Simulation summary

## non-crystalline In-Ga oxide of metal composition In:Ga = 1:2, Ga atom (with a share of the trapped electrons; neighbours O at 1.90, 1.93 and 1.94 Å; nearest metal Ga at 2.62 Å; 1.71 Å from the defect) at an O vacancy with one H 2.3 Å away (charge -1; as H on metal; the missing O was bonded to 1 In and 3 Ga; the metals nearest to the vacant site are Ga at 1.6 Å, Ga at 1.7 Å, Ga at 2.3 Å, In at 2.7 Å and Ga at 3.3 Å)
LAK ΔSCF on r2SCAN geometries results
remark: not checked against measurements; a learned potential made the glass; metals trap two of the electrons, and in HSE06 such forms are almost never as stable as charge +1; without the cell's charged background, about 0.2 eV higher per unit of positive charge
Ga 2p core-level binding energy shift relative to the Ga average in the defect-free film: -0.23 eV

## monoclinic ZrO$_{2}$, gallium-germanium pair (Ga$_{\mathrm{Zr}}$–Ge$_{\mathrm{Zr}}$), charge -3, atom: Ga with 6 O at 1.93 to 2.31 Å, part of the defect
HSE06 ΔSCF on r2SCAN geometries results
remark: such values missed their lab check, which had only other elements
Ga 2p binding energy minus that of gallium substituting for zirconium in charge state -1: -0.48 eV

## pseudomorphic Al$_{0.25}$Ga$_{0.75}$N/GaN(0001), Ga atom (bonded to 3 N at 1.93 to 1.94 Å; 2.0 Å from the defect's centre; 1.6 Å into the Al0.25Ga0.75N from the interface at the Ga face (0001) of GaN) at an N vacancy (charge +1; 1.0 Å into the Al0.25Ga0.75N from the interface at the Ga face (0001) of GaN) in a stack
r2SCAN ΔSCF on HSE06 geometries results
remark: atoms' shifts narrowly missed their lab check; one small model of the interface; the alloy is an ordered stand-in
Ga 2p core-level shift relative to the same atom in the defect-free structure: 0.55 eV

## zinc-blende GaAs, magnesium-nitrogen pair (Mg$_{\mathrm{Ga}}$–N$_{\mathrm{As}}$), charge -1, atom: Ga with 1 N at 2.02 Å and 3 As at 2.48 to 2.53 Å, 2.0 Å from the defect
r2SCAN ΔSCF results
remark: such values missed their lab check, which had only other elements; one k-point can split like atoms by about 0.3 eV
Ga 2p BE shift vs. pristine crystal: 0.01 eV
initial-state component of the gallium 2p XPS chemical shift, referenced to the defect-free host: -0.13 eV
final-state term of the Ga 2p CLS (referenced to the defect-free bulk): 0.14 eV